[rev-vdW-DF2//r2SCAN+rVV10] H-terminated Si(001)-(2×1), reaction GeH4(g) + H* → GeH3* + H2(g) (exchange with a surface group; the molecule's Ge atom gives one of its own H atoms to the leaving group, and takes the surface's) at a surface Ge atom next to Ge, surface cell area 2.36 nm² (remark: not checked against measurements): adsorption energy prior to reaction, negative for binding = -0.19 eV, energy change on going from the separated reactants to the separated products = -0.48 eV, E(adsorbed products) − E(separated reactants), before desorption = -0.51 eV, desorption energy of the gaseous product = 0.04 eV